ordered CdS0.8Se0.2(100) surface (Imm2), 6.2 Å slab by PBEsol+D3 => ionisation energy 5.9 eV
Al2GaPAs2(11-20) surface (P3m1), 5.9 Å slab by GGA-PBE => ionisation energy 5.3 eV